First-principles data

| Crystal | Symmetry | Theory | Cell volume per atom [Å³/atom] |
|---|---|---|---|
| MgPt2In | I4/mmm, #139 | TPSS | 16.6 |